First-principles data

At the r²SCAN level, V5Co2 in I4/mmm, #139 shows a crystal density of 7.07 g/cm3, a cohesive energy per atom of 4.78 eV atom⁻¹ and a N(E_F) of 1.062 per eV per atom.
At the r²SCAN level, TaMn (101) in P4/nmm, #129 shows an E_surf of 2.5 J/m^2.
At the r²SCAN level, Ba3MgMn6Cu2As6Te2 in Imm2, #44 shows an energy by which FM order is favored over the best competing order of -392 meV per magnetic atom.
At the r2SCAN+rVV10 level, RbNaHfTeO6 in F-43m shows a crystal density of 6.65 g/cm3, an energy above the convex hull of competing phases of 30 meV per atom and a cohesive energy per atom of 5.09 eV atom⁻¹.
According to r2SCAN+U, FeSi2O6 in C2, #5 has a K_0 of 33 GPa.
At the r²SCAN level, MnSb2 (100) in Pa-3, #205 shows an E_surf of 0.5 J/m^2.
According to r²SCAN, NaPdZn in Pnma has a magnetic moment of 0.0 μ_B/atom.
At the r²SCAN level, Ba2Cu5O10 in P2/m, #10 shows a magnetic moment of 0.1 μ_B/atom.
At the r²SCAN level, MnPdGa in I4mm shows a crystal density of 8.54 g/cm3, a cohesive energy per atom of 3.83 eV atom⁻¹ and a N(E_F) of 0.262 per eV per atom.
According to r2SCAN+U, InVO3 in R3c, #161 has an E(lowest non-altermagnetic order) − E(lowest altermagnetic order) of -14.2 meV per magnetic atom.
At the r²SCAN level, MgHfIrAl in F-43m, #216 shows a ΔH_f of -0.7 eV atom⁻¹.
According to r²SCAN, TcTe2O6 in P-421m, #113 has a crystal density of 5.57 g/cm3, an energy above the convex hull of competing phases of 45 meV per atom and a cohesive energy per atom of 4.31 eV atom⁻¹.
At the r2SCAN+DMFT at 600 K with a fixed double counting level, Ca2LuY2Co5C5 in P42/mmc, #131 shows a smaller of the magnetic-ion shares of the valence and conduction band edge states in DMFT, taken as 0 when no gap exists or a wide band sets it of 0.00 %.
At the r²SCAN level, RhPd2 in P-3m1, #164 shows a ΔH_f of 0.0 eV atom⁻¹.
At the r²SCAN level, Mg3ZnO4 in P-6m2 shows a shear elastic modulus of 61 GPa and a Young's modulus (Y) of 160 GPa.
At the r²SCAN level, Th3P4-type Sm3S4 (321) shows an E_surf of 0.8 J/m^2.
At the PBEsol+DMFT at 600 K with a fixed double counting, paramagnetic level, CoNi in R-3m, #166 (double counting: fixed, bands: pbesol, kelvin: 600) shows an E_g (DMFT, paramagnetic) of 0.0 eV, an effective mass enhancement from dynamical mean-field theory of 2.07, a Sommerfeld parameter γ per f.u. in dynamical mean-field theory (DMFT) of 26.8 mJ/(mol K²), a largest persistent on-site moment along one axis in the paramagnetic DMFT solution of 0.80 μB and a largest instantaneous local magnetic moment along one axis from DMFT of 1.63 μB.
According to r2SCAN+rVV10, YZnAsO in P4/nmm, #129 has a magnetic moment of 0.0 μ_B/atom.
At the r2SCAN+rVV10 level, MoNSeO7 in P21/c, #14 shows a magnetic moment of 0.0 μ_B/atom.
At the r²SCAN level, Cr2Cu5Ga3 in Pmm2, #25 shows a ΔH_f of -0.1 eV atom⁻¹.
At the r2SCAN+rVV10 level, SiO in Pnma, #62 shows a crystal density of 2.35 g/cm3, a cohesive energy per atom of 5.79 eV atom⁻¹ and a N(E_F) of 0.005 per eV per atom. Measurements on SiO (phase not stated) find a density of 2.1 g/cm³.
According to r²SCAN, Cu2ZnRuO4 in C2/c, #15 (remark: the magnetic order is undecided) has a magnetic moment of 0.0 μ_B/atom.
According to r²SCAN, MnCo4InAl2 in I4/mmm, #139 (remark: the magnetic order is undecided) has a largest atomic magnetic moment of 3.42 μB, a spontaneous magnetization of 0.00 T, a magnitude of the spin polarization at the Fermi level of 0.00 % and an energy by which FM order is favored over the best competing order of -17 meV per magnetic atom.
According to r2SCAN+rVV10, La2AlSe5 in Cm, #8 has a ΔH_f of -1.8 eV atom⁻¹.
According to HSE, Y3CoFe3O10 in C2/m has a computed electronic band gap of 2.6 eV.
At the spin-polarised G0W0@HSE06 (with r2SCAN+U's spin-orbit coupling added) level, LiCuO2 in R-3m, #166 shows a conduction band edge spin splitting (HSE06+G0W0 with SOC) of 0.00 eV, a G0W0(HSE06) quasiparticle gap including SOC of 3.00 eV and a HSE06+G0W0+SOC energy of the lowest empty d level relative to the conduction band minimum of 0.00 eV.
According to r²SCAN, Ba2Sm2MnFe3O11 in P1 has a spin polarisation of the current along its most favourable direction of 0.00 %, a largest altermagnetic band splitting of 0.00 eV, a mean altermagnetic spin-splitting energy ⟨ΔE⟩ of 0.000 eV and an E(lowest non-altermagnetic order) − E(lowest altermagnetic order) of -9.9 meV per magnetic atom.
At the GGA-PBEsol level, YCo2Cu in R-3m, #166 shows a ΔH_f of -0.2 eV atom⁻¹.
According to rev-vdW-DF2, Pd3Al2S6 in Im-3m has a ΔH_f of -0.7 eV atom⁻¹.
According to r²SCAN, Ga5C4 in P-1, #2 has a ΔH_f of 0.0 eV atom⁻¹.
According to HSE06, with r2SCAN's spin-orbit correction, ZnGaAsS in R3m, #160 (light: 638, lifetime: 1, gap: HSE06, bands: semilocal) has a computed absorber band gap in the cell of 1.74 eV.
At the r²SCAN level, NdZr3Ta2 in P4/mmm, #123 (remark: 4f levels left out) shows a computed electronic band gap of 0.0 eV.